In4SbP3 (Amm2); Boltzmann equation in r²SCAN+rVV10 (remark: without scattering by electrons); highest-to-lowest directional ratio of lattice thermal conductivity κ_l at 300 K obtained by solving the BTE with r2SCAN force constants 1.25; minimum over directions of the lattice thermal conductivity κ_l at 300 K from r2SCAN Boltzmann transport 13.92 W/m-K; direction-averaged lattice thermal conductivity κ_L at 300 K from dispersion-corrected r2SCAN 15.27 W/m-K
Cu3AsSe3S (Cm); Boltzmann equation in r²SCAN (remark: without scattering by electrons); highest-to-lowest directional ratio of lattice thermal conductivity κ_l at 300 K obtained by solving the BTE with r2SCAN force constants 1.11; minimum over directions of the lattice thermal conductivity κ_l at 300 K from r2SCAN Boltzmann transport 3.69 W/m-K; r2SCAN direction-averaged lattice thermal conductivity κ_L at 300 K 3.92 W/m-K
Pb3SnO8 (Immm); Boltzmann equation in r²SCAN (remark: without scattering by electrons); highest-to-lowest directional ratio of lattice thermal conductivity κ_l at 300 K obtained by solving the BTE with r2SCAN force constants 1.36; minimum over directions of the lattice thermal conductivity κ_l at 300 K from r2SCAN Boltzmann transport 11.38 W/m-K; r2SCAN direction-averaged lattice thermal conductivity κ_L at 300 K 13.2 W/m-K
cubic InAs (F-43m); Boltzmann equation in r²SCAN+rVV10; highest-to-lowest directional ratio of lattice thermal conductivity κ_l at 300 K obtained by solving the BTE with r2SCAN force constants 1.00; minimum over directions of the lattice thermal conductivity κ_l at 300 K from r2SCAN Boltzmann transport 26.81 W/m-K; mean relative phonon linewidth at 300 K (dispersion-corrected r2SCAN) 1.0 %; average lattice thermal conductivity at 300 K from the Boltzmann transport equation with r2SCAN 26.81 W/m-K [lab value: thermal conductivity = 0.27 W/(cm K) (zincblende)]